{"formula": "tetragonal S2Si", "case": "point defect As_Si", "xc": "r2SCAN, against HSE06's band edges", "As's donor level below the conduction-band bottom [eV]": 2.26, "defect's deepest level, from the nearer band edge [eV]": 2.00, "defect's acceptor level, above the valence-band top [eV]": 2.20}
{"formula": "open-framework Si (Si24)", "case": "point defect As_Si", "xc": "a hydrogen-like model (on r2SCAN's band mass)", "remark": "a hydrogen-like estimate", "As's donor level below the conduction-band bottom [eV]": 0.03, "defect's deepest level, from the nearer band edge [eV]": 0.03}